DFT results

When a monoclinic Pd₇Se₂(001)/hexagonal Hf₅Al₃N(10-10) stack is calculated with r2SCAN+rVV10, the W_sep is 4.19 J m-2, the shortest nearest-neighbor distance across the interface is 2.35 angstrom and the contact potential is 0.25 eV. We ran r2SCAN+rVV10 on a cubic TaC(100)/rhombohedral Bi₄Te₃(01-15) stack and found that its shortest nearest-neighbor distance across the interface is 2.86 angstrom and its dipole potential step across the interface is -0.59 eV.